DFT results

r²SCAN predicts that a Ga atom (bonded to 5 O at 1.82 to 2.10 Å) in amorphous oxide with a metal composition of In:Ga:Zn = 1:1:4 (melt-quench model no. 6, without defects) (remark: such values missed their lab check; a learned potential made the glass) has a ⁷¹Ga NMR quadrupolar coupling parameter C_Q of -22.5 MHz and a quadrupolar asymmetry parameter ηQ of 0.60.
HSE06 on r²SCAN geometries gives a Ga atom (bonded to 5 O; 3.91 Å from the defect) at an O vacancy (charge 0; the missing O was bonded to 4 Ga; nearest metals Ga at 2.0 Å, Ga at 2.1 Å, Ga at 2.3 Å, Ga at 2.3 Å and Ga at 3.1 Å) in amorphous Ga2O3 (remark: such values missed their lab check; a learned potential made the glass) a ⁷¹Ga NMR quadrupolar coupling parameter C_Q of -24.0 MHz.